Calculated properties

When a surface Hf atom (bonded to 6 O, and to O of the adsorbate; 1.1 Å below the adsorbate-free surface's top heavy atom) beside adsorbed atomic O on hydroxylated monoclinic HfO2(001), with 7.6 bridging OH per nm² (coverage 0.95 per nm²) is calculated with HSE06 ΔSCF on r²SCAN+rVV10 geometries (remark: its lab check passed, but had no case like this; less sure for a transition metal in a compound), the Hf 4f7/2 binding energy shift relative to the substrate peak is 0.14 eV.